Calculated properties

cubic NbIrPb (F-43m, no. 216); SevenNet-0 (machine-learned potential); volume 21.3 Å³ per atom
tetragonal Co2ZrSi2 (I4/mmm, no. 139); MS-B86bl; volume 13.3 Å³ per atom